GaAlO3 in Cm by MACE-MPA-0 (machine-learned potential) -> volume 10.3 A^3/atom
Pb2Hg3Zn3S8 in P3m1 by PW91 (remark: doubtful: the gap is so narrow that the bands may be crossed or inverted) -> computed minimum direct energy gap 0.111 eV